Computed values

[transition-state theory on PBEsol with r2SCAN+rVV10's prefactor] a single Co adatom on Cu(100) (remark: the same calculation in r2SCAN+rVV10 missed its lab check on barriers): k_hop per path along the easiest direction (T = 25 °C) = 0.58 s⁻¹, k_hop per path along the easiest direction (T = 100 °C) = 220 s⁻¹, k_hop per path along the easiest direction (T = 250 °C) = 190000 s⁻¹, k_hop per path along the easiest direction (T = 400 °C) = 7.9e+06 s⁻¹
[transition-state theory on PBEsol with r2SCAN+rVV10's prefactor] Ni adatom on Ag(111) (remark: the same calculation in r2SCAN+rVV10 missed its lab check on barriers; only a scale, as the barrier is under 3 kT): k_hop per path along the easiest direction (T = 25 °C) = 1.1e+11 s⁻¹, k_hop per path along the easiest direction (T = 100 °C) = 2e+11 s⁻¹, k_hop per path along the easiest direction (T = 250 °C) = 3.9e+11 s⁻¹, k_hop per path along the easiest direction (T = 400 °C) = 5.7e+11 s⁻¹
[transition-state theory on RPBE with PBEsol's prefactor] a single Ti adatom on Ti(0001) under 1.5% of biaxial compression (remark: not checked against measurements): k_hop per path along the easiest direction (T = 25 °C) = 1.6e+10 s⁻¹, k_hop per path along the easiest direction (T = 100 °C) = 3.4e+10 s⁻¹
[transition-state theory on r2SCAN+rVV10] a single W adatom on W(100) (remark: this method missed its lab check on barriers; probably depends on the cell's size; the slab's magnetism may be an artefact): k_hop per path along the easiest direction (T = 25 °C) = 4.6e-21 s⁻¹, k_hop per path along the easiest direction (T = 100 °C) = 1.8e-14 s⁻¹, k_hop per path along the easiest direction (T = 250 °C) = 5.7e-07 s⁻¹, k_hop per path along the easiest direction (T = 400 °C) = 0.0082 s⁻¹
[transition-state theory on PBEsol with r2SCAN+rVV10's prefactor] isolated Ir(ads) on biaxially strained Ta(110) (ε = −1.5%, compressive) (remark: not checked against measurements): k_hop per path along the easiest direction (T = 25 °C) = 0.33 s⁻¹, k_hop per path along the easiest direction (T = 100 °C) = 110 s⁻¹, k_hop per path along the easiest direction (T = 250 °C) = 85000 s⁻¹, k_hop per path along the easiest direction (T = 400 °C) = 3.4e+06 s⁻¹
[transition-state theory on RPBE with r2SCAN+rVV10's prefactor] a single Cu adatom on Ir(111) under 3% of biaxial compression (remark: not checked against measurements; only a scale, as the barrier is under 3 kT): k_hop per path along the easiest direction (T = 250 °C) = 1.4e+11 s⁻¹, k_hop per path along the easiest direction (T = 400 °C) = 2.6e+11 s⁻¹
[transition-state theory on RPBE with r2SCAN+rVV10's prefactor] a single Pt adatom on one layer of pseudomorphic Pt on Ru(0001) (remark: not checked against measurements; the added element's arrangement is assumed; only a scale, as the barrier is under 3 kT): k_hop per path along the easiest direction (T = 400 °C) = 8.9e+10 s⁻¹
[transition-state theory on RPBE] single Ir adatom on fcc Co(111) (remark: the same calculation in r2SCAN+rVV10 missed its lab check on barriers; only a scale, as the barrier is under 3 kT): k_hop per path along the easiest direction (T = 400 °C) = 1.3e+11 s⁻¹
[transition-state theory on PBEsol] lone Rh adatom on an Pd-doped Rh(111) surface (1/4 of top-layer sites substituted) (remark: not checked against measurements; functionals disagree on its spin; the added element's arrangement is assumed): k_hop per path along the easiest direction (T = 25 °C) = 2900 s⁻¹, k_hop per path along the easiest direction (T = 100 °C) = 180000 s⁻¹, k_hop per path along the easiest direction (T = 250 °C) = 2e+07 s⁻¹, k_hop per path along the easiest direction (T = 400 °C) = 2.7e+08 s⁻¹
[transition-state theory on r2SCAN+rVV10 with rev-vdW-DF2's prefactor] isolated Ru adatom on the clean, Ti-terminated TiN(111) surface (remark: this method missed its lab check on barriers; the program warned about an electronic state; the slab's magnetism may be an artefact): k_hop per path along the easiest direction (T = 25 °C) = 1.3e+07 s⁻¹, k_hop per path along the easiest direction (T = 100 °C) = 1.4e+08 s⁻¹, k_hop per path along the easiest direction (T = 250 °C) = 2.1e+09 s⁻¹, k_hop per path along the easiest direction (T = 400 °C) = 9.7e+09 s⁻¹
[transition-state theory on RPBE with r2SCAN+rVV10's prefactor] isolated Cu atom adsorbed on Mo(110) covered by two pseudomorphic Ta overlayers (remark: not checked against measurements; the added element's arrangement is assumed): k_hop per path along the easiest direction (T = 25 °C) = 6e+07 s⁻¹, k_hop per path along the easiest direction (T = 100 °C) = 4.5e+08 s⁻¹, k_hop per path along the easiest direction (T = 250 °C) = 4.4e+09 s⁻¹, k_hop per path along the easiest direction (T = 400 °C) = 1.6e+10 s⁻¹
[transition-state theory on rev-vdW-DF2 with r2SCAN+rVV10's prefactor] a single Mo adatom on monolayer WSe2 (remark: the same calculation in r2SCAN+rVV10 missed its lab check on barriers): k_hop per path along the easiest direction (T = 25 °C) = 2.1e+10 s⁻¹, k_hop per path along the easiest direction (T = 100 °C) = 4.9e+10 s⁻¹
[transition-state theory on RPBE with rev-vdW-DF2's prefactor] a single Al adatom on bare θ-TaN(0001), ending in Ta (remark: the same calculation in r2SCAN+rVV10 missed its lab check on barriers; only a scale, as the barrier is under 3 kT): k_hop per path along the easiest direction (T = 400 °C) = 1.8e+11 s⁻¹
[transition-state theory on rev-vdW-DF2] N_1 on clean ZrN(100) (remark: the same calculation in r2SCAN+rVV10 missed its lab check on barriers; the program warned about an electronic state; the prefactor is assumed, and may be tenfold off): k_hop per path along the easiest direction (T = 25 °C) = 100000 s⁻¹, k_hop per path along the easiest direction (T = 100 °C) = 4.8e+06 s⁻¹, k_hop per path along the easiest direction (T = 250 °C) = 4e+08 s⁻¹, k_hop per path along the easiest direction (T = 400 °C) = 5e+09 s⁻¹